DFT results

When an ordered monolayer of the alkyne C8H6 (R-C≡CH → RCC* + ½ H2, R = phenyl) on bare Ag(111) substrate (grafting density 3.97 molecules/nm², 2 per simulation cell) is calculated with rev-vdW-DF2 (remark: not checked against measurements), the reaction energy per molecule (from the uncoated surface and the gas, negative if favourable) is -0.41 eV, the reaction energy per area (from the uncoated surface and the gas, negative if favourable) is -1.6 eV/nm² and the work function of the uncoated surface is 4.80 eV.